DFT results

HfNb3S8 [C2/m, monoclinic] | HISS | calculated energy gap 0.00 eV
LaAuGe [P-6m2] | GGA-PBEsol | calculated energy gap 0.00 eV
YTiNb2Ge2 [P4mm, tetragonal], lattice fixed to that of YScNb2Ge2 | HSE06 | calculated energy gap 0.00 eV
GaBr2I [P6_3/mmc, hexagonal], biaxial ε∥ = -1.5%, (11-20) plane | HSE06 | calculated energy gap 1.82 eV